Calculated properties

Q: What does r²SCAN give for caesium bismuthide (space group Fm-3m, no. 225)?
A: The formation enthalpy is -0.48 eV/atom.